HISS predicts that the point defect V_Ga in InGaZnO₄ (P2/m) (cation-ordered cell, M = 1 μB at charge 0, M = 0 μB at charge -1) (remark: one charge is never the lowest (negative U); the same atoms are lower as another defect) has a mass-weighted displacement ΔQ between the charge states (0/-1) of 3.42 amu^½ Å and a largest displacement of an atom between the charge states (0/-1) of 0.26 Å.
HISS gives oxygen vacancy (V_O) close to the interface between amorphous Al₂O₃ and amorphous InGa₃Zn₂O₈ (4-coordinated site (all Al) in amorphous Al₂O₃, 4.2 Å away from interface 1) (remark: one site in one model; one charge is only metastable; the same calculation in HSE06 missed its lab check) a transition level above valence band of amorphous InGa3Zn2O8 (+1/0) of 3.96 eV.
rev-vdW-DF2//r2SCAN+rVV10 gives the etch step (*Ge)(*Si)SiF2 + HF(g) → (*Ge)SiF3 + *SiH (HF breaking the Si-Si back bond; once the site has reacted with 1 F2) on F-covered Si₀.₅Ge₀.₅(100) surface (2×1, 1 F on each dimer atom) (at the Si that starts bonded to F at 1.59, F at 1.59, Si at 2.34 and Ge at 2.38 Å, whose 2.34 Å bond breaks, 1.22 nm² cell) (remark: r2SCAN+rVV10 missed its lab check on barriers; one random arrangement of the alloy) an activation barrier (from the adsorbed state) of 1.43 eV, a transition-state energy (relative to the separated reactants) of 1.00 eV and a reverse barrier of 2.10 eV.
binary-encounter-Bethe (BEB) theory on Hartree-Fock orbitals with an ωB97M-V threshold predicts that gaseous GaMe(NH2) (name: amido(methyl)gallium) (remark: not checked against measurements) has a peak total electron-impact ionization cross section of 8.80 Å² and an electron energy at the peak of the ionization cross section of 73 eV.
LDA on r2SCAN+rVV10 geometries gives a freestanding ZrO₂ membrane with (111) faces and 5 cation layers, derived from the monoclinic P21/c polymorph (2 H₂O adsorbed on each surface per 49 Å² cell) (remark: not checked against measurements; sensitive to the arrangement of H) a magnitude of the difference between its faces' vacuum levels of 0.00 eV.
r2SCAN+rVV10 predicts that the reaction HfCl4 → HfCl3* + Cl* (dissociative adsorption) on bare RuO₂ film surface, (110) orientation (in-plane supercell area 1.18 nm²) (remark: r2SCAN+rVV10's magnetism here may be an artefact) has a Bader charge of the reacting Ru atom at the transition state of 1.78 e, a Bader charge of the reacting Hf atom at the transition state of 2.47 e and a Bader charge of the reacting Cl atom at the transition state of -0.55 e.
PBEsol on r2SCAN+rVV10 geometries gives a Pca2_1 Hf₀.₅Zr₀.₅O₂ (111) slab in vacuum (5 cation layers) (c as the polar axis, Hf and Zr alternating plane by plane, 45 Å² slab cell carrying 1 added F⁻ on its positive face and the same number of added H⁺ on its negative face) (remark: not checked against measurements; sensitive to the arrangement of H) a vacuum level at the polarization's positive face minus that at its negative face of 1.13 eV.
r2SCAN+rVV10 predicts that a thin-film AlN(0001) capacitor (wurtzite phase, SrO-terminated SrVO₃(001) electrodes, short-circuited) (8 cation planes thick, cubic perovskite SrVO3 strained to fit the film, single domain, at the interface that the polarization points toward) (remark: not checked against measurements; an electrode reconstructed; an interface reacted) has a distance from the film's outermost cations to the electrode's first plane of 2.43 Å, a buckling of the electrode's first plane of 1.01 Å, a Bader charge of the nearer half of the electrode of -3.35 e/nm², a mean Bader charge of the film's outermost N of -2.41 e and a greatest height of the film's N beyond its outermost cations of -0.21 Å.
PBEsol at r2SCAN's lattice gives the B_Si–Hᵢ pair in α-quartz SiO₂ (charge 0, C1 symmetry, local vibrational mode: the 2nd highest of 7) (remark: its lab check passed, but had no case like this) a harmonic wavenumber of 1333 cm-1.
r2SCAN predicts that an O atom (bonded to 2 Ga and 1 Zn; 3.56 Å from the defect) at interstitial H (charge -1; as H on metal; nearest metals Ga at 1.6 Å, Ga at 2.2 Å, Ga at 3.0 Å, Zn at 3.1 Å and Zn at 3.3 Å) in amorphous gallium-zinc oxide (1:1 Ga:Zn) (remark: such values missed their lab check; a learned potential made the glass; usually not the lowest form at this charge) has a quadrupole coupling C_Q of ¹⁷O of 5.36 MHz and a field-gradient asymmetry η of 0.45.
transition-state theory with Eckart tunneling on PW6B95-D3(BJ)//ωB97X-D3(BJ) gives the gas-phase oxidative addition RhH(CO)3 + H2O → RhH2(OH)(CO)3 (remark: the same calculation in ωB97M-V missed its lab check on rates; may be far slower at low pressure) a log10 of the rate constant in cm³ molecule⁻¹ s⁻¹ (100 °C, high-pressure limit) of -36.7, a log10 of the rate constant in cm³ molecule⁻¹ s⁻¹ (200 °C, high-pressure limit) of -31.8, a log10 of the rate constant in cm³ molecule⁻¹ s⁻¹ (300 °C, high-pressure limit) of -28.5 and a log10 of the rate constant in cm³ molecule⁻¹ s⁻¹ (400 °C, high-pressure limit) of -26.1.
LAK on r2SCAN geometries gives an In atom (bonded to 6 O; 3.44 Å from the defect) at interstitial H (charge +1; as a hydroxyl; nearest metals In at 2.4 Å, In at 2.5 Å, Ga at 2.6 Å, In at 2.8 Å and In at 3.0 Å) in non-crystalline In–Ga–Zn oxide with [In]:[Ga]:[Zn] = 2:1:1 (remark: such values missed their lab check, which had only other elements; a learned potential made the glass) a quadrupole coupling C_Q of ¹¹⁵In of 315 MHz.
LDA gives cubic zinc-blende Al₀.₈₃Sc₀.₁₇N with 4.17% of the cations substituted by In (σ = 0, single SQS configuration, Al₃₈Sc₈In₂N₄₈) (remark: not checked against measurements) an energy relative to the wurtzite phase of 64.9 meV per formula unit.
r2SCAN gives the point defect Y_W in W (Im3̄m) a relaxation volume (216-site supercell) of 7.1 Å³, a distance from the defect atom to the nearest W atom of 2.82 Å and a Bader charge of the Y defect atom of 1.29 e.
transition-state theory on ωB97M-V//PBE0-D3(BJ) with Lindemann falloff gives the gas-phase reaction Al(CH2CHCH2)I2 → Al(CH2CHCH)I + HI (remark: this method missed its lab check on main-group rates; the saddle lies below the separated products) a log10 of the rate constant in s⁻¹ (300 °C, in 100 Pa of N2) of -6.8.
ωB97M-V//ωB97X-D3(BJ) gives the gas-phase ion-pair formation e⁻ + In(CH2SiMe3)Cl2 → InCl2⁻ + CH2SiMe3⁺ (rearranged) + e⁻ (remark: not checked against measurements) a thermochemical threshold energy at 0 K of 5.83 eV.
ωB97X-D3(BJ) gives gaseous GeH2(tBu)⁻ (singlet, anion of: (tert-butyl)dihydridogermanium) a Ge-H distance (center to ligand) of 1.615 Å, a Ge-C distance (center to ligand) of 2.063 Å, a C-Ge-H angle of 95 degrees and a H-Ge-H angle of 94 degrees.
HSE06 predicts that the point defect Sb_Al in sapphire (Al₂O₃) (M_tot = 1 μ_B at q = -3, M_tot = 0 μ_B at q = -4, metastable state at q = -4) (remark: one charge is never the lowest (negative U); an unsure charge correction; such values missed their lab check) has a relaxation energy (charge -3, from the geometry of charge -4) of 1.61 eV, a Huang Rhys factor (charge -3, from the geometry of charge -4) of 38, an effective phonon energy (charge -3, along the -3/-4 configuration coordinate) of 35 meV, a relaxation energy (charge -4, from the geometry of charge -3) of 1.59 eV, a Huang Rhys factor (charge -4, from the geometry of charge -3) of 35 and an effective phonon energy (charge -4, along the -3/-4 configuration coordinate) of 38 meV.
harmonic transition-state theory on rev-vdW-DF2 predicts that the loss of one O atom from adsorbed MoOF to the Mo(111) surface, leaving MoF* and O* (remark: this method missed its lab check on barriers) has a log10 of the forward rate constant in s⁻¹ (200 °C) of 4.5, a log10 of the forward rate constant in s⁻¹ (300 °C) of 6.0, a log10 of the forward rate constant in s⁻¹ (400 °C) of 7.1 and a log10 of the backward rate constant in s⁻¹ (300 °C, per site at unit coverages) of 7.2.
HSE06-D3(BJ)//r2SCAN+rVV10 predicts that the reaction O-H* + Ta(NMe2)5 → O-Ta(NMe2)4* + HNMe2 (first ligand exchange) on hydroxylated HfO₂ (monoclinic) (1̄11), 2.3 terminal + 2.3 bridging OH/nm^2 (in-plane supercell area 1.31 nm²) (remark: r2SCAN+rVV10 missed its lab check on barriers; a barrierless path may exist) has an activation barrier (from the adsorbed state) of 0.09 eV, a transition-state energy (relative to the separated reactants) of -1.62 eV, a reverse barrier (from the adsorbed products) of 0.55 eV and an overall barrier (largest rise from any state to a later one, desorption included) of 0.81 eV.
r2SCAN predicts that Al-doped 4H-SiC (P6₃mc, 1.0×10²¹ cm⁻³, 2.08% of C sites substituted) (neutral impurity under periodic boundary conditions, hexagonal-layer site surrounded by 4 Si, site-symmetry group 3m, cell held at the undoped r2SCAN lattice, without spin-orbit coupling) (remark: not checked against measurements; another form is close in energy, and other methods may prefer it) has a shift on doping of the lowest level into which the conduction band edge splits (minority spin) of -0.106 eV, a spectral weight of the lowest level into which the conduction band edge splits (minority spin) of 28 %, a shift on doping of the second-lowest level into which the conduction band edge splits (minority spin) of 0.044 eV and a spectral weight of the second-lowest level into which the conduction band edge splits (minority spin) of 65 %.
r2SCAN+rVV10 predicts that W on Al(110) in pseudomorphic registry (2-ML overlayer) has a work function of 4.37 eV, a shortest distance from the first layer to substrate Al of 2.78 Å, a magnitude of the top layer's Hirshfeld spin moment per atom of 0.64 μB and a top layer's d-band centre relative to the Fermi level of 0.07 eV.
scalar-relativistic r2SCAN predicts that the titanium–molybdenum neutral-atom pair in isolation (putative electronic ground state) has an energy of the next electron configuration found above the lowest (1.5 Å apart) of 0.06 eV, an energy of the next electron configuration found above the lowest (1.6 Å apart) of 0.44 eV and an energy of the next electron configuration found above the lowest (2 Å apart) of 0.39 eV.
rev-vdW-DF2 predicts that a 3-layer stack of InSe in AbbA BccB AbbA stacking (stacking order: bottom → top, anions: uppercase, doping: symmetric dual gate, carrier temperature: 300 K, geometry: fixed, step: top vacuum − bottom vacuum, each extrapolated to midway between the outermost atoms) (remark: the same calculation in r2SCAN+rVV10 missed its lab check) has an electrostatic potential step with 3×10¹³ holes per cm² of 0.0 mV, an electrostatic potential step with 1×10¹³ holes per cm² of 0.0 mV, an electrostatic potential step with 0.3×10¹³ holes per cm² of 0.0 mV, an electrostatic potential step with no carriers of 0.0 mV, an electrostatic potential step with 0.3×10¹³ electrons per cm² of 0.0 mV and an electrostatic potential step with 1×10¹³ electrons per cm² of 0.0 mV.